{"compound": "amorphous In-Ga-O with In:Ga = 1:2", "system": "O atom (neighbours Ga at 1.85 Å (which has 4 O), In at 2.09 Å (6 O), In at 2.14 Å (5 O)), defect-free, quenched sample 1, 1 eV broadening, energy scale calibrated to ZnO's measured peak", "method": "r²SCAN with half a core hole", "remark": "not checked against measurements; a learned potential made the glass", "peak cross-section of the O K-edge absorption (1st of 2 peaks) [Mb]": 0.84, "peak cross-section of the O K-edge absorption (2nd of 2 peaks) [Mb]": 1.18}
{"compound": "amorphous In2O3", "system": "O atom (neighbours In at 2.07 Å (which has 5 O), In at 2.15 Å (5 O), In at 2.21 Å (6 O), In at 2.30 Å (6 O)), defect-free, quenched sample 5, 1 eV broadening, energy scale calibrated to ZnO's measured peak", "method": "r²SCAN with a full core hole", "remark": "not checked against measurements; a learned potential made the glass", "peak cross-section of the O K-edge absorption (1st of 3 peaks) [Mb]": 0.97, "peak cross-section of the O K-edge absorption (2nd of 3 peaks) [Mb]": 0.63, "peak cross-section of the O K-edge absorption (3rd of 3 peaks) [Mb]": 0.65}
{"compound": "amorphous 3:1:2 indium-gallium-zinc oxide", "system": "O atom (neighbours In at 2.04 Å (which has 6 O), In at 2.08 Å (6 O), In at 2.19 Å (6 O)), defect-free, quenched sample 7, 1 eV broadening, energy scale calibrated to ZnO's measured peak", "method": "r²SCAN with a full core hole", "remark": "not checked against measurements; a learned potential made the glass", "peak cross-section of the O K-edge absorption (1st of 2 peaks) [Mb]": 1.16, "peak cross-section of the O K-edge absorption (2nd of 2 peaks) [Mb]": 0.78}
{"compound": "amorphous 2:1:3 indium-gallium-zinc oxide", "system": "O atom (neighbours Zn at 1.94 Å (which has 4 O), Zn at 2.00 Å (5 O), Zn at 2.04 Å (4 O), Zn at 2.17 Å (5 O)), defect-free, quenched sample 7, 1 eV broadening, energy scale calibrated to ZnO's measured peak", "method": "r²SCAN with a full core hole", "remark": "not checked against measurements; a learned potential made the glass", "peak cross-section of the O K-edge absorption (1st of 4 peaks) [Mb]": 1.15, "peak cross-section of the O K-edge absorption (2nd of 4 peaks) [Mb]": 0.69, "peak cross-section of the O K-edge absorption (3rd of 4 peaks) [Mb]": 0.45, "peak cross-section of the O K-edge absorption (4th of 4 peaks) [Mb]": 0.42}
{"compound": "low-density amorphous InGaZnO4 (4.75 g/cm³)", "system": "O atom (neighbours Ga at 1.85 Å (which has 4 O), In at 2.11 Å (5 O), In at 2.12 Å (6 O)), defect-free, quenched sample 8, 1 eV broadening, energy scale calibrated to ZnO's measured peak", "method": "r²SCAN with half a core hole", "remark": "not checked against measurements; a learned potential made the glass", "peak cross-section of the O K-edge absorption (1st of 2 peaks) [Mb]": 0.83, "peak cross-section of the O K-edge absorption (2nd of 2 peaks) [Mb]": 1.01}
{"compound": "amorphous In-Ga-Zn oxide (In:Ga:Zn = 1:2:1)", "system": "O atom (neighbours Ga at 1.84 Å (which has 5 O), Ga at 1.86 Å (4 O), In at 2.15 Å (5 O)), defect-free, quenched sample 6, 1 eV broadening, energy scale calibrated to ZnO's measured peak", "method": "r²SCAN with a full core hole", "remark": "not checked against measurements; a learned potential made the glass", "peak cross-section of the O K-edge absorption (1st of 3 peaks) [Mb]": 0.90, "peak cross-section of the O K-edge absorption (2nd of 3 peaks) [Mb]": 1.13, "peak cross-section of the O K-edge absorption (3rd of 3 peaks) [Mb]": 0.32}
{"compound": "amorphous Ga-Zn-O with Ga:Zn = 1:2", "system": "O atom (neighbours Ga at 1.83 Å (which has 4 O), Ga at 1.99 Å (5 O), Zn at 2.05 Å (4 O), Zn at 2.43 Å (5 O)), defect-free, quenched sample 6, 1 eV broadening, energy scale calibrated to ZnO's measured peak", "method": "r²SCAN with a full core hole", "remark": "not checked against measurements; a learned potential made the glass", "peak cross-section of the O K-edge absorption (1st of 2 peaks) [Mb]": 1.06, "peak cross-section of the O K-edge absorption (2nd of 2 peaks) [Mb]": 0.59}
{"compound": "amorphous Ga-Zn-O with Ga:Zn = 5:1", "system": "O atom (neighbours Ga at 1.80 Å (which has 4 O), Ga at 1.84 Å (3 O); 2.34 Å from the defect) at an O vacancy (charge 0; the missing O was bonded to 3 Ga; nearest metals Ga at 1.2 Å, Ga at 1.7 Å, Ga at 2.6 Å, Ga at 3.1 Å and Ga at 3.1 Å), 1 eV broadening, energy scale calibrated to ZnO's measured peak", "method": "r²SCAN with a full core hole", "remark": "not checked against measurements; a learned potential made the glass; includes a lasting rearrangement of the glass", "peak cross-section of the O K-edge absorption (1st of 4 peaks) [Mb]": 0.87, "peak cross-section of the O K-edge absorption (2nd of 4 peaks) [Mb]": 0.99, "peak cross-section of the O K-edge absorption (3rd of 4 peaks) [Mb]": 0.48, "peak cross-section of the O K-edge absorption (4th of 4 peaks) [Mb]": 0.42}